Computed values

MgNi₂P₂(100) slab (I4/mmm), film 9.6 angstroms in thickness
functional: HSE
remark: doubtful: it includes the strain energy of another functional's geometry
surface energy: 1.13 J/m2